Simulation summary

AgCoRu₂(112̄0) surface (P3m1) (5.4-Å-thick slab) was studied in DFT (r2SCAN) (remark: doubtful), where its E_vac − EF equals 4.4 eV.
The (110) surface of Hf2TaRu (P4/mmm) (11.3 Å film) was studied in DFT (PBEsol), where its E_vac − EF equals 4.3 eV.
Within hybrid DFT (HSE06), GeLaTa(100) surface (P4/nmm) (6.1-Å-thick slab) is found to have an E_vac − EF of 3.4 eV.
Within r2SCAN+SOC, AlAu₂LaZn(100) surface (I4̄m2) (6.3-Å-thick slab) is found to have an E_vac − EF of 3.8 eV.
The (11-20) surface of CrIr (P-6m2) (4.0 Å film) was studied in DFT (r2SCAN) (remark: doubtful: the cells may be in different spin or electronic states, so their differences needn't come from the stated change), where its E_vac − EF equals 4.1 eV.
Al₅Co₄Si(010) surface (C2/m) (7.9-Å-thick slab) was studied in DFT (r2SCAN), where its E_vac − EF equals 4.7 eV.
Within r2SCAN+SOC, Au₂Cu₈Si(100) surface (C2/m) (6.3-Å-thick slab) is found to have an E_vac − EF of 4.6 eV.
N₅Sc₄Ti(110) surface (I4/mmm) (8.8-Å-thick slab) was studied in optB88-vdW, where its E_vac − EF equals 3.0 eV.